First-principles data

HfZrTa2V4Ge4 in I4mm; vdW-DF2 (remark: doubtful: it includes the strain energy of another functional's geometry); formation energy -0.23 eV per atom
AgCuF6 in P312, +3.6% shear strain between [11-20] and [1-100]; DFT (PBEsol); largest spin moment on one atom 0.620 μB; energy relative to the unstrained cell 1.227 meV/atom; shear stress 0.911 GPa